Task: estimate the DFT (r2SCAN) result for the (1 0 2) Ni2AlSi surface (P4/mmm, No. 123) (no spin).
Answer: surface energy 1.33 J m-2

Task: estimate the DFT (r2SCAN) result for the (10-17) surface of SrSnS2 (R-3m) (remark: perhaps lowered by a distortion).
Answer: surface energy 0.16 J m-2

Q: What does DFT (r2SCAN) give for the (1 0 0) surface plane of BaSi2O5 (barium disilicate) (P21/c, No. 14)?
A: The surface energy is 0.83 J m-2.

Task: estimate the r²SCAN+rVV10 result for the (100) surface of TlScO2(OH)2 (Pm) (remark: may be polar).
Answer: surface energy 0.96 J m-2

Task: estimate the DFT (r2SCAN) result for the (1 0 1) surface plane of Fe3Se4 (triiron tetraselenide) (C2/m, No. 12).
Answer: surface energy 0.05 J m-2

Q: What does DFT (r2SCAN) give for the (01-15) HfTi2Mo3C6 surface (R3m, No. 160)?
A: The surface energy is 2.74 J m-2.

Task: estimate the r²SCAN+U+rVV10 result for the (1 0 0) surface plane of CuSe2O5 (copper diselenite) (C2/c, No. 15).
Answer: surface energy 0.24 J m-2

Task: estimate the DFT (r2SCAN) result for the (010) surface of Co5Al3 (Cmmm).
Answer: surface energy 2.30 J m-2